DFT results

## O-site N in amorphous In-Ga mixed oxide ([In]:[Ga] = 3:1), fourfold O site in the pristine host with Ga at 1.85 Å and In at 2.17, 2.31 and 2.32 Å, E_F = E_C, ½N2 and ½O2 as references
r2SCAN meta-GGA results
remark: a learned potential made the glass; not checked against measurements, and a related check on crystals missed; one site in one model; includes a lasting rearrangement of the glass
energy of formation for charge state +1: 5.12 eV

## interstitial O in amorphous In-Ga-Zn oxide (In:Ga:Zn = 1:2:1), at a site where it rests at charge 0 as a peroxide ion, with O bonded to In at 2.14 Å, In at 2.20 Å, and O bonded to Zn at 2.01 Å, Zn at 2.21 Å, In at 2.25 Å, Fermi level at the conduction band minimum, against ½O2
HISS results
remark: a learned potential made the glass; not checked against measurements, and a related check on crystals missed; a single hole may be bound too weakly; one site in one model
energy of formation for charge state -1: 0.09 eV

## interstitial O in loosely packed, low-density amorphous InGaZnO4 (5.53 g/cm³), average over sites, Fermi energy at the conduction band bottom, with respect to ½O2
r2SCAN meta-GGA results
remark: a learned potential made the glass; not checked against measurements, and a related check on crystals missed
energy of formation for charge state 0: 0.79 eV
energy of formation for charge state -2: -1.01 eV

## Rh(C2H4)2Cp adsorbed on Rh(111) precovered with 1.3 (Cp) per nm², cell cross-section 1.57 nm^2
optB88-vdW//rev-vdW-DF2 results
remark: the same calculation in rev-vdW-DF2 missed its lab check on clean surfaces
formation energy (against Rh(C2H4)2Cp(g)): -1.09 eV
ΔE_ads relative to the clean surface (positive = weaker adsorption): 0.28 eV

## N on O's site in amorphous In-Zn oxide (In:Zn = 1:1), at an O site originally bonded to Zn at 1.93 Å, Zn at 1.95 Å, In at 2.05 Å, Zn at 2.18 Å, Fermi level at the conduction band minimum, against ½N2 and ½O2
r2SCAN meta-GGA results
remark: a learned potential made the glass; not checked against measurements, and a related check on crystals missed; one site in one model; in a larger cell the conduction band may take its electrons
energy of formation for charge state -1: 4.51 eV

## AlCl4 on Al-terminated gamma-TiAl(110)
rev-vdW-DF2 results
remark: this method missed its lab check
reaction energy of formation from solid aluminum, gaseous HCl and gaseous H2: -6.08 eV

## Ru(10-11) with adsorbed cyclo-C(CC)CCHCCHCH
rev-vdW-DF2 results
remark: this method missed its lab check
E_form using CH4 gas and H2 gas as references: 8.03 eV

## H interstitial in amorphous In-Ga-Zn-O (In:Ga:Zn = 1:3:6), average over sites, Fermi energy at the conduction band bottom, with respect to ½H2
HSE06 (relaxed in HSE06) results
remark: a learned potential made the glass; not checked against measurements; some of its traps are shallow in r2SCAN, and may ionise in a larger cell
energy of formation for charge state -1: 0.37 eV